compound  space group  method  remark  highest phonon wavenumber at q = 0 (without LO–TO splitting) [cm⁻¹]
Ba4Se3O  Pm-3m  DFT (PBE)  without LO-TO splitting  135
Si2GeSn  P-4m2  PET-MAD-S 1.6 (machine-learned potential)  without LO-TO splitting  377